{"formula": "Co2P (dicobalt phosphide)", "sg": "P-6, #174", "case": "(21-1) facet", "xc": "r2SCAN meta-GGA", "E_surf [J/m²]": 1.7}
{"formula": "Na2Te2O5 (sodium ditellurite)", "sg": "C2/c, #15", "case": "(11-1) facet", "xc": "r2SCAN meta-GGA", "E_surf [J/m²]": 0.3}
{"formula": "CaGaGeH(01-12) slab", "sg": "P3m1, #156", "xc": "r2SCAN meta-GGA", "remark": "may be polar", "E_surf [J/m²]": 0.9}
{"formula": "Ti2Ge", "sg": "I4/mcm", "case": "(211) surface", "xc": "r2SCAN meta-GGA", "E_surf [J/m²]": 2.0}
{"formula": "Mn4Ru3Ga2", "sg": "P-1", "case": "(01-1) surface", "xc": "r2SCAN meta-GGA", "E_surf [J/m²]": 1.8}
{"formula": "Hf2N (dihafnium nitride)", "sg": "Pnnm, #58", "case": "(111) facet", "xc": "r2SCAN+rVV10", "E_surf [J/m²]": 2.5}
{"formula": "SO2 (sulfur dioxide)", "sg": "Aea2, #41", "case": "(211) facet", "xc": "r2SCAN+rVV10", "E_surf [J/m²]": 0.2}
{"formula": "orthorhombic perovskite yttrium indium oxide(110) slab", "xc": "r2SCAN+rVV10", "E_surf [J/m²]": 1.7}
{"formula": "NbPd2Pt(102) slab", "sg": "Pmmn, #59", "xc": "r2SCAN meta-GGA", "E_surf [J/m²]": 2.0}
{"formula": "TiAs2O7 (titanium pyroarsenate)", "sg": "C2/c, #15", "case": "(011) facet", "xc": "r2SCAN meta-GGA", "E_surf [J/m²]": 0.9}
{"formula": "CrVO3", "sg": "R3c", "case": "(11-20) surface", "xc": "r2SCAN+U+rVV10", "E_surf [J/m²]": 2.1}
{"formula": "LiBiGe3Te5(10-17) slab", "sg": "R3m, #160", "xc": "r2SCAN meta-GGA", "E_surf [J/m²]": 0.3}